Simulation summary

Task: estimate the r2SCAN meta-GGA result for Ca1 Cd1 (Fd-3m, cubic).
Answer: density of states within about 0.2 eV of the Fermi energy 0.140 states/eV per atom and energy relative to the Pnma phase 75.95 meV/atom